Calculations on Al3GaSb2As2 (Pmm2) with GGA-PBEsol yield a longitudinal sound velocity v_l (polycrystalline) of 4.933 km s⁻¹, a transverse wave speed c_T in a polycrystalline solid of 2.783 km s⁻¹ and a Debye temperature from elastic wave velocities of 311.5 K.

With EAM (force field), we obtain for L12 Pt3Ni (Pm-3m) an isotropic shear modulus μ (Hill approximation) of 74.23 GPa, a polycrystalline Young's modulus (Hill) of 203.7 GPa, an elastic tensor component C11 of 332.8 GPa, an elastic tensor component C12 of 231.6 GPa, an elastic tensor component C44 of 95.95 GPa and a ν_VRH of 0.372.